Simulation summary

compound & symmetry & theory & atomic volume [Å³ per atom] \\
\hline
NaAgFe2S4 & Pc & r2SCAN & 21.9 \\
GaVF$_3$ (gallium vanadium fluoride) & No. 74 & r2SCAN+U & 13.9 \\
Li-La-Rh compound LiLa$_3$Rh$_8$ & No. 160 & r2SCAN & 18.1 \\
MgB50C2 & P-4 & r2SCAN & 7.3 \\